Computed values

Formula, Case, Functional, Remark, Optical (vertical) transition level ε_opt(-1→0) above the valence band edge of Si [eV], "Reorganization energy in the final charge state, q = -1 → 0 [eV]", ΔQ = (Σ mi ΔR_i²)^½ between charge states 0 and -1 [amu^½ Å]
Si dangling bond backed by two O and one Si near the SiO2/Si(001) interface (model 2), 0.9 Å into the a-SiO2 from interface 1, HSE06, one site in one model; one charge is only metastable; a nearby site is lower; a lower state of another sort isn't counted; this method missed its lab check, 0.62, 0.69, 3.2